Task: estimate the DFT (r2SCAN) result for CdZn3GeO6 in R3m, #160 (in the CdZn3SnO6 lattice).
Answer: theoretical band gap 0.28 eV

Q: What does B1WC give for orthorhombic iron(II) disulfide (8 GPa)?
A: The theoretical band gap is 2.24 eV.